Computed values

1. Pb2TeBr2 (space group P-3m1): r2SCAN+rVV10 electron band mass 0.30 m_0
2. Cs2B12Br12 (space group R-3): r2SCAN+rVV10 electron band mass 0.62 m_0
3. C30H28B2N2O4 (space group P-1): r2SCAN+rVV10 electron band mass 6.50 m_0
4. SrAlOsO6 (space group P312): r²SCAN electron band mass 8.00 m_0
5. Tl3Ce2YSe6 (space group C2/m): r2SCAN+rVV10 electron band mass 13.00 m_0
6. Li2CuPdCl6 (space group P1): r²SCAN electron band mass 5.10 m_0
7. NaSCN·2H2O (space group P-1): r2SCAN+rVV10 electron band mass 2.00 m_0
8. K2Sr2TeO6 (space group C2/m): r²SCAN electron band mass 0.53 m_0
9. Ba2VO4 (space group I4/mmm): r2SCAN+U electron band mass 4.70 m_0
10. La2OSe2 (space group Pnma): r2SCAN+rVV10 electron band mass 0.65 m_0
11. Cs2NaInI4 (space group P2/m): r2SCAN+rVV10 electron band mass 0.60 m_0
12. C11H10Cl2N2NiO (space group P-1): r2SCAN+rVV10 electron band mass 14.00 m_0
13. CuC4NH3I (space group P-1): r2SCAN+rVV10 electron band mass 3.90 m_0
14. C5H9N3 (space group P212121): r2SCAN+rVV10 electron band mass 6.50 m_0
15. MnZrF6 (space group C2/m): r2SCAN+U+rVV10 electron band mass 4.40 m_0
16. ordered Rb0.5Na0.5CdBr3 (space group R3): r2SCAN+rVV10 electron band mass 0.34 m_0
17. AlCrNbO6 (space group P42nm): r2SCAN+U electron band mass 5.90 m_0
18. HgPoI (space group C2/m): r2SCAN+rVV10 electron band mass 0.14 m_0
19. MgMo2O2(PO4)2 (space group P1): r2SCAN+U electron band mass 1.60 m_0
20. K5GaO4 (space group Pmmn): r²SCAN electron band mass 0.46 m_0
21. AcPtI (space group P-3m1): r2SCAN+rVV10 electron band mass 0.94 m_0
22. AgMg2AlTe4 (space group I-42m): r2SCAN+rVV10 electron band mass 0.19 m_0
23. NaLiReBr6 (space group P-31c): r2SCAN+rVV10 electron band mass 7.00 m_0
24. CrTiGeO6 (space group P42nm): r2SCAN+U electron band mass 6.90 m_0